Simulation summary

compound & space group & system & functional & remark & result \\
\hline
monoclinic hafnia & P2_1/c & hydrogen–calcium complex (H_i–Ca_Hf), overall spin moment 1 μB when the defect charge is +2, 0 μB when it is +1 & r²SCAN & the same atoms are lower as another defect; one charge would lose its carrier to a band; such values missed their lab check & effective phonon energy ħΩ in charge state +2, along the +2/+1 configuration coordinate 22 meV; lattice relaxation energy in charge state +1, starting from the relaxed structure of charge state +2 0.99 eV; Huang-Rhys parameter for charge state +1, from the relaxed geometry of charge state +2 29; effective phonon energy ħΩ in charge state +1, along the +2/+1 configuration coordinate 27 meV; emission linewidth at 0 K for electron capture by the +2 charge state 0.51 eV \\
cubic diamond (carbon) & - & carbon–aluminum complex (C_i–Al_C), charge -2, spin 1/2, about Cs symmetry, nucleus: C with 4 C at 1.43 to 1.60 Å, 2.25 Å from the atom with the most spin, mean of 2 alike & PBEsol on HSE06 geometries & - & A_iso(¹³C) 32.2 MHz; axial component b of the carbon-13 hyperfine tensor (A∥ = a + 2b) 3.17 MHz; Voronoi spin population of the atom 0.028 electrons \\
the reaction TiCp2* → Ti(Cp)* + (Cp)* on Si/Ti-terminated C54-TiSi2(131) (axes a < b < c) & - & - & RPBE//rev-vdW-DF2 & this method puts whole depositions too far uphill; an adsorbate's ring lies on the surface, and has nearly left its metal & ΔE_rxn (species adsorbed separately) -0.41 eV \\
m-zirconium dioxide & - & titanium–gallium complex (Ti_Zr–Ga_Zr), charge 0, spin 1/2, about C1 symmetry, nucleus: Zr with 7 O at 2.05 to 2.23 Å, 2.15 Å from the atom with the most spin & PBEsol on HSE06 geometries & hardly checked against measurements for such a metal; a lower, rearranged state exists; the isotropic part is numerically unsure by about 3 MHz; the isotropic part lacks core polarization & isotropic hyperfine parameter a for zirconium-91 8.81 MHz \\